Simulation summary

According to HSE06, a Ru-on-Al substitution (Ru(Al)) in α-Al2O3 (space group No. 167) (charge +2, spin 3/2, about C3 symmetry, nucleus: Al with 6 O at 1.80 to 2.06 Å, 2.88 Å from the atom with the most spin, mean of 3 alike) (remark: the isotropic part lacks core polarization) has an isotropic ²⁷Al hyperfine coupling a of 4.39 MHz and an axial ²⁷Al hyperfine coupling b (A∥ = a + 2b) of 0.98 MHz. At the DD-PBE0 on HSE06 geometries level, an Os-on-Al substitution (Os(Al)) in wurtzite AlN (charge 0, spin 1/2, about Cs symmetry, nucleus: Al with 4 N at 1.88 to 1.91 Å, 3.25 Å from the atom with the most spin) (remark: the isotropic part lacks core polarization) shows an isotropic ²⁷Al hyperfine coupling a of 11.3 MHz and an axial ²⁷Al hyperfine coupling b (A∥ = a + 2b) of 0.72 MHz.